First-principles data

compound	space group	system	theory	result
FeCo<sub>5</sub>Pd<sub>2</sub>	P3m1, #156	(11-20) surface plane, 3.8 Å thin film	GGA-PBEsol	electronic density of states near the Fermi level (within about 0.2 eV) 1.156 states/eV per atom; spin polarization near the Fermi level -66.45 %; maximum atom-resolved spin moment 3.040 Bohr magnetons
Ag<sub>2</sub>Cu	Fmmm, #69	-	BEEF-vdW	electronic density of states near the Fermi level (within about 0.2 eV) 0.265 states/eV per atom
Fe5Pt2Pd2Ni	P4mm	(110) surface, 3.7 Å film	HSE12	electronic density of states near the Fermi level (within about 0.2 eV) 0.222 states/eV per atom; spin polarization near the Fermi level -12.02 %; maximum atom-resolved spin moment 3.595 Bohr magnetons
Pd<sub>2</sub>ZnIn	Fm-3m, #225	(110) surface plane, 6.7 Å thin film	r²SCAN	electronic density of states near the Fermi level (within about 0.2 eV) 0.394 states/eV per atom